Computed values

[DFT (PBEsol)] MgBi2TiO6 (R-3): formation enthalpy = -2.16 eV/atom
[rev-vdW-DF2] ordered Ge0.5Sn0.5Se (P4mm): formation enthalpy = -0.18 eV/atom
[DFT (PBEsol)] cubic mercury telluride (F-43m): formation enthalpy = -0.12 eV/atom [observed: formation enthalpy = -32.2 kJ/mol, or -0.167 eV/atom (cubic, 298 K)]
[DFT (PBEsol)] RuFe3C4 (R3): formation enthalpy = 0.52 eV/atom